Calculated properties

PBEsol run on Mg2CdTeO6 (space group R3), neutral Mg vacancy (site 2 of 2), 40-atom cell finished: total spin magnetic moment of the cell = 2 μB, highest spin moment of any atom = 0.163 μB
PBEsol+D3(BJ) run on RbBaBr3 (space group Pmmn) (remark: doubtful) finished: directionally averaged hole effective mass (harmonic mean) = 3.008 m_e